Computed values

crystal; symmetry; case; theory; remark; result
C54 Si2Ti; -; Ti-vacancy-assisted migration of Ti-site Ga, path: the lowest for long-range travel along one line; r²SCAN; not checked against measurements; "migration barrier 3.68 eV; migration volume ΔVm = ∂Em/∂P 12.6 Å³; strain derivative of the migration barrier for biaxial strain in the (001) plane (tensile positive) -159 meV/%; strain derivative of the migration barrier for uniaxial stress along [100] (tensile strain positive) -12 meV/%"
diffusion of the interstitial O along the (211) twin boundary in C11b WSi2; -; -; RPBE; not checked against measurements; "migration energy barrier in the [1-20] direction 1.14 eV; migration energy barrier in the [21-5] direction 1.14 eV; minimum migration barrier over directions, relative to the bulk value 0.26 eV; migration barrier in the easiest direction minus the bulk's, plus the segregation energy -1.86 eV"
4H-CSi; P6_3mc; migration of the Fe interstitial, path: the lowest for long-range travel within one plane, charge +2; GGA-PBEsol; "a change of spin could lower the barrier; not checked against measurements"; migration barrier 2.70 eV
Rh; -; migration of the O interstitial, path: the lowest for long-range travel; RPBE; -; migration barrier 1.35 eV
diffusion of the Al interstitial or interstitialcy along the Σ5 (210)[001] symmetric tilt grain boundary in diamond-cubic Si; -; charge +1; r²SCAN; "not checked against measurements; no finite-size charge correction"; "migration energy barrier in the [001] direction 0.60 eV; migration energy barrier in the [1-20] direction 1.44 eV"
NTi; Fm-3m; Ti vacancy migration, self-diffusion; RPBE on r2SCAN geometries; "not checked against measurements; activation energies built on it missed their lab check"; activation energy for migration in three dimensions 3.53 eV